crystal	space group	case	functional	result
CaSn4Te5	No. 139	-	optB86b-vdW	density 5.94 g/cm³; energy above competing phases 9 meV/atom
MgZrAg	No. 129	-	DFT-r2SCAN	density 6.08 g/cm³; energy above competing phases 5 meV/atom; cohesive energy 3.56 eV/atom; states at Fermi level 0.32 per eV per atom
Sc4TiN5	Immm	-	DFT-PBEsol	density 4.63 g/cm³; energy above competing phases 9 meV/atom; states at Fermi level 0.17 per eV per atom
Hf4NiGe4	No. 12	-	DFT-r2SCAN	density 11.44 g/cm³; energy above competing phases 43 meV/atom; cohesive energy 5.75 eV/atom; states at Fermi level 0.48 per eV per atom
YFe5B2	Immm	-	DFT-r2SCAN	density 6.87 g/cm³; energy above competing phases 27 meV/atom; cohesive energy 5.19 eV/atom; states at Fermi level 0.37 per eV per atom
Cd2Sn2Sb3As	C2	-	DFT-r2SCAN	density 5.64 g/cm³; energy above competing phases 9 meV/atom; cohesive energy 2.50 eV/atom; states at Fermi level 0.00 per eV per atom
Cu8Al7ZrO16	No. 166	-	B3LYP	density 5.02 g/cm³; energy above competing phases 142 meV/atom
CsIrO4	I41/a	-	DFT-r2SCAN	density 5.01 g/cm³; energy above competing phases 94 meV/atom; cohesive energy 4.12 eV/atom
Ta4N5	No. 87	-	r²SCAN+rVV10	density 13.20 g/cm³; energy above competing phases 41 meV/atom; cohesive energy 7.71 eV/atom; states at Fermi level 0.16 per eV per atom
SrPb3S4	No. 65	-	r²SCAN+rVV10	density 6.55 g/cm³; energy above competing phases 10 meV/atom; cohesive energy 4.07 eV/atom
La2Sc2O	No. 123	-	r²SCAN+rVV10	density 5.74 g/cm³; energy above competing phases 163 meV/atom; cohesive energy 5.10 eV/atom; states at Fermi level 1.17 per eV per atom
Bi3ScS6	No. 148	-	r²SCAN+rVV10	density 5.51 g/cm³; energy above competing phases 61 meV/atom; cohesive energy 3.84 eV/atom
NiPdSi	P-62m	-	DFT-PBEsol	density 8.70 g/cm³; energy above competing phases 31 meV/atom; states at Fermi level 0.24 per eV per atom
Bi16ZrTi15O56	No. 2	-	DFT-r2SCAN	density 7.39 g/cm³; energy above competing phases 41 meV/atom; cohesive energy 5.49 eV/atom
monoclinic perovskite BiScO3	-	-	DFT-r2SCAN	density 7.28 g/cm³; energy above competing phases 25 meV/atom; cohesive energy 5.51 eV/atom
Y6FeSb2	No. 189	-	r²SCAN+rVV10	density 5.65 g/cm³; energy above competing phases 24 meV/atom; cohesive energy 4.71 eV/atom; states at Fermi level 0.64 per eV per atom
V15WC8	No. 8	-	DFT-r2SCAN	density 6.64 g/cm³; energy above competing phases 22 meV/atom; cohesive energy 6.33 eV/atom; states at Fermi level 0.47 per eV per atom
Zr3Nb2Ge3	No. 193	-	DFT-r2SCAN	density 7.56 g/cm³; energy above competing phases 19 meV/atom; cohesive energy 6.00 eV/atom; states at Fermi level 0.56 per eV per atom
LaPdIn2	No. 63	-	DFT (LDA)	density 8.84 g/cm³; energy above competing phases -4 meV/atom; states at Fermi level 0.85 per eV per atom
PbHf(BO3)2	R-3	-	DFT-r2SCAN	density 6.80 g/cm³; energy above competing phases -4 meV/atom; cohesive energy 6.59 eV/atom
Cu2GeTe2S	No. 44	-	DFT-HSE06	density 5.62 g/cm³; energy above competing phases 67 meV/atom
Cd16OS16	Cm	no spin	DFT-r2SCAN	density 4.70 g/cm³; cohesive energy 2.82 eV/atom
Zr4BN2	Cmcm	-	DFT-r2SCAN	density 6.72 g/cm³; energy above competing phases 56 meV/atom; cohesive energy 6.84 eV/atom; states at Fermi level 0.31 per eV per atom
Sc15MnC8	No. 156	-	DFT-r2SCAN	density 3.24 g/cm³; energy above competing phases 50 meV/atom; cohesive energy 5.71 eV/atom; states at Fermi level 0.31 per eV per atom
Sr2BiH	P4/nmm	-	r²SCAN+rVV10	density 5.75 g/cm³; energy above competing phases -27 meV/atom; cohesive energy 3.19 eV/atom
LiDyO2	No. 14	-	DFT-r2SCAN	density 6.47 g/cm³; energy above competing phases 13 meV/atom
Ca7PbPd8Te8O48	No. 147	-	r²SCANh	density 5.56 g/cm³; energy above competing phases 3 meV/atom
RaAg2GeS4	No. 121	-	r²SCAN+rVV10	density 5.57 g/cm³; energy above competing phases -26 meV/atom; cohesive energy 3.95 eV/atom
CuAs2O6	C2/m	-	r²SCAN+U	density 5.75 g/cm³
Cd4Ta2O9	P-3c1	-	DFT-r2SCAN	density 8.13 g/cm³; energy above competing phases 8 meV/atom; cohesive energy 5.21 eV/atom
TaTeS	P2/m	-	vdW-DF3-opt2	density 8.27 g/cm³; energy above competing phases 72 meV/atom; states at Fermi level 0.50 per eV per atom
CaLa3O4Se3	No. 38	-	DFT-r2SCAN	density 5.48 g/cm³; energy above competing phases 43 meV/atom; cohesive energy 5.88 eV/atom; states at Fermi level 0.13 per eV per atom